{"formula": "TiSiC2", "sg": "P63mc", "case": "P3m1 atomic arrangement with 50% mixed pairs", "xc": "PBE", "cell volume per atom [Å³/atom]": 11.8}
{"formula": "HfZrO4", "sg": "C2/m", "case": "+0.5% biaxial strain in the (010) plane", "xc": "MACE-MPA-0 (machine-learned potential)", "cell volume per atom [Å³/atom]": 11.2}